Simulation summary

monoclinic HfO2, nearest-neighbor Ta_Hf–C_O pair, charge -2, spin 1/2, on the O site with 4 Hf at a mean 2.20 Å, about C1 symmetry, nucleus: Hf with 7 O at 2.05 to 2.26 Å, 3.43 Å from the atom with the most spin / r2SCAN on HSE06 geometries (remark: hardly checked against measurements for such a metal; the isotropic part lacks core polarization) / isotropic hyperfine coupling constant of ¹⁷⁷Hf: 13.1 MHz / ¹⁷⁷Hf anisotropic hyperfine parameter b (A∥ = a + 2b): 0.33 MHz